{"compound": "protonolysis reaction ZrCl4 + HN(CH3)2 → Zr(N(CH3)2)Cl3 + HCl in the gas phase", "method": "transition-state theory with Eckart tunneling on r²SCAN-D4//ωB97X-D3(BJ)", "remark": "the same calculation in ωB97M-V missed its lab check on rates", "log10 of the rate constant in cm³ molecule⁻¹ s⁻¹ (100 °C, high-pressure limit)": -21.2, "log10 of the rate constant in cm³ molecule⁻¹ s⁻¹ (200 °C, high-pressure limit)": -19.6, "log10 of the rate constant in cm³ molecule⁻¹ s⁻¹ (300 °C, high-pressure limit)": -18.5, "log10 of the rate constant in cm³ molecule⁻¹ s⁻¹ (400 °C, high-pressure limit)": -17.7}
{"compound": "bare Ni(111)", "system": "ordered monolayer of the carboxylic acid C13H10O2 (R-COOH → RCOO* + ½ H2, R = biphenyl-4-yl), 4.81 molecules per nm², 2 per cell", "method": "optB88-vdW on rev-vdW-DF2 geometries", "remark": "not checked against measurements", "reaction energy per molecule (from the uncoated surface and the gas, negative if favourable) [eV]": -1.92}
{"compound": "cleavage of the Si-N bond in Si(NHSiH3)(NH2)2-NH2 (Si3N4 cluster model) by aqueous HF in the presence of H3PO4", "system": "3 extra explicit H2O, [preassociated etchant] = 1 M, associative mechanism", "method": "r²SCAN-D4/SMD//B3LYP-D4", "remark": "this method missed its lab check", "Gibbs energy of the reactant complex relative to the separated reactants (25 °C) [kJ/mol]": -27.7, "Gibbs energy of the first transition state relative to the separated reactants (Si-O forms, 25 °C) [kJ/mol]": -6.5, "Gibbs energy of the first intermediate relative to the separated reactants (adduct, 25 °C) [kJ/mol]": -83.6, "Gibbs energy of the second transition state relative to the separated reactants (Si-F forms and H transfer, 25 °C) [kJ/mol]": -13.9, "Gibbs energy of the second intermediate relative to the separated reactants (adduct, 25 °C) [kJ/mol]": -93.0, "Gibbs energy of the third intermediate relative to the separated reactants (adduct, 25 °C) [kJ/mol]": -112.4}
{"compound": "monolayer SnSSe on monolayer ZrS2, Se-Sn-S from the bottom, in AbC AbC stacking", "system": "stacking written from the bottom layer up, anion sites capitalized, lattice mismatch fully accommodated by strain", "method": "HSE06 on r²SCAN+rVV10 geometries", "remark": "not checked against measurements", "computed band gap [eV]": 1.4}
{"compound": "AlN(0001) with NH3 adsorbed on a quarter of the first-layer Al atoms and NH2 on all the others", "system": "F atom (in HF; bonded to H; accepting 2 H bonds from N, donating an H bond to N) of reacted ClF3 (split into ClF2 (with no bond to the surface) and F (on H)), adsorbed at an areal density of 1.00/nm²", "method": "PBEsol ΔSCF on r²SCAN+rVV10 geometries", "remark": "not checked against measurements; the slab has an unscreened polarization field; other products may be lower", "core-level F 1s binding-energy shift (relative to F bonded to Cl in gaseous ClF3, a mean over 3 such atoms) [eV]": -5.59}
{"compound": "Al(CH3)2Cl on Al/Ru-terminated RuAl(110)", "method": "detailed balance with unit sticking on rev-vdW-DF2", "remark": "this method missed its lab check on binding energies; some starts fell apart, so it may be short-lived", "log10 of the desorption rate constant in s⁻¹ (200 °C)": -2.1, "log10 of the desorption rate constant in s⁻¹ (300 °C)": 1.4, "log10 of the desorption rate constant in s⁻¹ (400 °C)": 3.7}
{"compound": "amorphous Ga2O3", "system": "Ga atom (bonded to 5 O at 1.87 to 2.05 Å) (the higher in coupling of 2 such), defect-free, quenched sample 8", "method": "HSE06 on r²SCAN geometries", "remark": "such values missed their lab check; a learned potential made the glass; the sign means little, as η is near 1", "quadrupole coupling C_Q of ⁷¹Ga [MHz]": -12.6}
{"compound": "step from cyclo[CCHCH2CH2CHCHCH2CH]* and O* (initial state) to cyclo[CCH2CH2CHCCHCH2CH]* and OH* (final state) on the Pt(111) facet", "method": "harmonic transition-state theory on RPBE//rev-vdW-DF2", "log10 of the forward rate constant in s⁻¹ (200 °C, per site at unit coverages)": -0.2, "log10 of the forward rate constant in s⁻¹ (300 °C, per site at unit coverages)": 2.1, "log10 of the forward rate constant in s⁻¹ (400 °C, per site at unit coverages)": 3.8, "log10 of the backward rate constant in s⁻¹ (300 °C, per site at unit coverages)": 0.0}
{"compound": "anatase TiO2 co-doped with 3 Ta and 1 Li on Ti sites per 16 formula units", "system": "energetically lowest configuration found, stress-free, space group Pmm2, axes from ideal anatase (a ≤ b), single-domain state, 0 K, at constant strain", "method": "r²SCAN+rVV10 with PBEsol's Born charges and ε∞", "remark": "this method missed its lab check", "mean static permittivity": 53.7, "static permittivity along a": 53.4, "static permittivity along b": 84.7, "static permittivity along c": 23.1}
{"compound": "Si0.5Ge0.5(100)-(2×1), with one H on each dimer atom, then modified (H replaced by Cl: 3.3 per nm²)", "system": "recoil ejection of SiCl from the surface, kick along the outward normal to the group SiCl as a whole, which has 3 Si-Ge bonds to the surface and whose Si lies 1.93 Å below the highest atom, 1.22 nm² cell at 0 K", "method": "r²SCAN molecular dynamics", "remark": "not checked against measurements", "outward kinetic energy left to the SiCl once it has escaped (estimated after a recoil of 8.046 eV) [eV]": 0.16, "outward kinetic energy left to the SiCl once it has escaped (estimated after a recoil of 8.489 eV) [eV]": 0.89}
{"compound": "rebonded SB steps on clean Si(001)-(2×1)", "system": "reaction C2H2(g) → C2H2* (addition to dangling bonds; one C atom bonds to each site) at two neighbouring rebonded atoms at a step's foot (bare Si and bare Si), slab model with a 4.73 nm² lateral cell", "method": "HSE06-D3(BJ)//r²SCAN+rVV10", "remark": "r2SCAN+rVV10 missed its lab check on barriers; a barrierless path may exist; a higher saddle may lie on the way; a lower path may exist; a structure isn't fully relaxed; the saddle may be that of another motion; the steps were kept buckled, though a level form with spins is lower in some methods; the surface has already gained unpaired spins", "activation barrier (from the adsorbed state) [eV]": 2.31}
{"compound": "the gas-phase dissociation PH(NEtMe)2 → P(NEtMe)2 + H", "method": "CCSD(T)//ωB97X-D3(BJ)", "remark": "not checked against measurements", "bond dissociation energy at 0 K [eV]": 3.26}
{"compound": "a-Ta2O5 with OH coverage of 4.7 nm⁻²", "system": "N atom (bonded to 2 C, and to Ta of the surface) of intact adsorbed pyridine, adsorbed at an areal density of 0.79/nm²", "method": "HSE06 ΔSCF on r²SCAN+rVV10 geometries", "remark": "its lab check passed, but had no case like this; one small patch, and a learned potential made the glass; the surface is metastable, as it has a lower form", "core-level N 1s binding energy (from the vacuum level of the adsorbate-free surface, calibrated to one measured line) [eV]": 404.47}
{"compound": "orthorhombic PbZrO3", "system": "Bi on the Zr site", "method": "r2SCAN meta-GGA", "unpaired electrons (charge 0)": 1, "unpaired electrons (charge -1)": 0.0, "unpaired electrons (charge -3)": 0.0}
{"compound": "AlAs", "space_group": "F-43m", "system": "sheared along [110] on (001), cell otherwise free to relax", "method": "r2SCAN meta-GGA", "volume change (at 21% shear strain) [%]": -0.1, "volume change (at 24.5% shear strain) [%]": -0.2, "volume change (at 28% shear strain) [%]": -0.1, "volume change (at 31.5% shear strain) [%]": 0.0, "volume change (at 35% shear strain) [%]": 0.2, "volume change (at 38.5% shear strain) [%]": 2.4}
{"compound": "Zn diffusion in the Σ9 symmetric tilt grain boundary of fcc Rh with (221) boundary plane and [1-10] tilt axis", "method": "r2SCAN meta-GGA", "remark": "this method missed its lab check", "energy of the substitutional Zn above the most stable state of Zn there [eV]": 0.00, "energy of the pair of substitutional Zn and a vacancy on Rh sites above the most stable state of Zn there [eV]": 1.07, "energy of the Zn interstitial or interstitialcy above the most stable state of Zn there [eV]": 1.12}
{"compound": "hexagonal 2H-MoSe2 (P63/mmc) with Se sites 1% occupied by P (3.2×10²⁰ dopants/cm³)", "system": "bulk layered compound, periodic impurities in the neutral charge state, lattice vectors from r2SCAN+rVV10 before doping, SOC off", "method": "r²SCAN on r²SCAN+rVV10 geometries", "remark": "not checked against measurements", "shift on doping of the lowest level into which the valence band edge splits [eV]": -0.380, "spectral weight of the lowest level into which the valence band edge splits [%]": 8, "shift on doping of the second-lowest level into which the valence band edge splits [eV]": 0.064, "spectral weight of the second-lowest level into which the valence band edge splits [%]": 91}
{"compound": "layered hexagonal (held flat) AlN with Li on 8.33% of the cation sites and V on 8.33% of the cation sites", "system": "stress-free, one quasi-random Al40Li4V4N48 cell", "method": "r²SCAN+rVV10", "remark": "not checked against measurements", "lattice constant a [Å]": 3.297, "lattice constant c [Å]": 4.164}
{"compound": "4H-SiC", "system": "Cl–F complex (Cl_C–F_i), 4H polytype, charge -1, spin 1/2, on the hexagonal site of C, about C1 symmetry, nucleus: Si with 4 C at 1.88 to 1.90 Å and 1 Si at 2.64 Å, 2.64 Å from the atom with the most spin", "method": "r²SCAN on HSE06 geometries", "remark": "rough, as it's sensitive to the k-mesh; the isotropic part lacks core polarization", "isotropic ²⁹Si hyperfine coupling a [MHz]": 1.60, "axial ²⁹Si hyperfine coupling b (A∥ = a + 2b) [MHz]": -1.37}
{"compound": "the reaction SiClI* → SiCl* + I* on Sc/Si-terminated ScSi(010) (axes c < a < b)", "method": "harmonic transition-state theory on rev-vdW-DF2", "remark": "this method missed its lab check on barriers", "log10 of the forward rate constant in s⁻¹ (200 °C)": 10.4, "log10 of the forward rate constant in s⁻¹ (300 °C)": 10.8, "log10 of the forward rate constant in s⁻¹ (400 °C)": 11.1}
{"compound": "bare Co(0001) facet", "system": "reaction F* + H* → HF (ligand's removal by adsorbed hydrogen; following HF → F* + H*), slab model with a 0.84 nm² lateral cell", "method": "r²SCAN+rVV10", "remark": "not checked against measurements", "reaction energy (to the separated products) [eV]": 1.50, "reaction energy (to the adsorbed products, before desorption) [eV]": 1.26, "desorption energy of the gaseous product [eV]": 0.24}
{"compound": "ZnTe", "space_group": "F-43m", "system": "sheared along [-1-12] on (111), cell otherwise free to relax", "method": "r2SCAN meta-GGA", "distance between the Zn-Te neighbours that the load stretches most (at 17.5% shear strain) [Å]": 2.694, "distance between the Zn-Te neighbours that the load stretches most (at 21% shear strain) [Å]": 2.718, "distance between the Zn-Te neighbours that the load stretches most (at 24.5% shear strain) [Å]": 2.753, "distance between the Zn-Te neighbours that the load stretches most (at 28% shear strain) [Å]": 2.799, "distance between the Zn-Te neighbours that the load stretches most (at 31.5% shear strain) [Å]": 2.876, "distance between the Zn-Te neighbours that the load stretches most (at 33.2% shear strain) [Å]": 2.927}
{"compound": "the reaction Ru(acac)3* → Ru(acac)2* + acac* on Ru(0001) precovered with 3.1 C2H5 per nm²", "system": "1.59 nm² cell, acac: acetylacetonate", "method": "harmonic transition-state theory on rev-vdW-DF2", "remark": "this method missed its lab check on clean surfaces' barriers; a lower path may have been missed; only an estimate, as no saddle converged; may be too fast, as any rise to the separated fragments isn't counted", "log10 of the forward rate constant in s⁻¹ (200 °C)": -1.8, "log10 of the forward rate constant in s⁻¹ (300 °C)": 0.9, "log10 of the forward rate constant in s⁻¹ (400 °C)": 2.8}
{"compound": "MoC", "space_group": "P-6m2", "system": "Be migration by the interstitial mechanism", "method": "RPBE on r²SCAN geometries", "remark": "not checked against measurements", "migration barrier (within the (001) plane) [eV]": 4.26, "upper bound on the migration barrier (in all three dimensions) [eV]": 5.79, "solution energy at the highest saddle (against bulk Be) [eV]": 4.71}